2H-NbS2 [P63/mmc], Ca substituting for Nb, 1 in 8 by DFT (LDA) (remark: doubtful: it includes the strain energy of another functional's geometry) => ΔE_sub 1.81 eV
PH4I [P4/nmm, no. 129] by r2SCAN+D3(BJ) => a 6.258 Å, unit-cell edge length c 4.625 Å; vs measured: a = 6.34, c = 4.62 Å (tetragonal)
Ni4InSn6 [I-42m, no. 121], (001) surface plane, 4.7 Å film by DFT (r2SCAN) => E_vac − EF 4.40 eV
tetragonal YC2 [I4/mmm], (001) surface, 6.1 Å film by DFT-PBEsol => E_vac − EF 4.45 eV
AuGa [Pnma, no. 62] by DFT-PBEsol => DOS within ~0.2 eV of EF 0.224 states/eV per atom
Zr3IrNi2Zn3 [P-62m, no. 189] by SevenNet-l3i5 (machine-learned potential) => Voigt–Reuss–Hill shear modulus 16.86 GPa, aggregate Young's modulus Y (VRH) 48.48 GPa, C11 173.5 GPa, C12 149.0 GPa, C13 139.3 GPa, C33 126.9 GPa
Ta2N [P-31m, no. 162], Sr(Ta) defect, 1 in 18 by PET-OMat-S (machine-learned potential) => ΔE_sub 3.66 eV
Sc4AsTe4 [C2/m], (010) surface, 6.0 Å film by PET-OMat-S (machine-learned potential) => E_surf 0.73 J m⁻²
CsRbTeSe [P3m1, no. 156], Sb(Te) defect, 1 in 9 by DFT (r2SCAN) => a 5.767 Å, unit-cell edge length c 6.485 Å, mean dopant–nearest-neighbour distance 2.587 Å, volume change per atom 0.258 %
IrNiCuAlGa2 [I4mm] by DFT-PBEsol => DOS within ~0.4 eV of EF 0.301 states/eV per atom, energy relative to the composition-weighted average of IrNiCuAl3 and IrNiCuGa3 in their P4mm forms 7.316 meV/atom
Sr2CaPd4In3 [C222], Ba substituting for Sr, 1 in 6 by HISS => DOS within ~0.4 eV of EF 0.434 states/eV per atom
Cs2UI4Br2 [I4/mmm, no. 139] by DFT-PBEsol => max. atomic spin moment ms 1.947 μB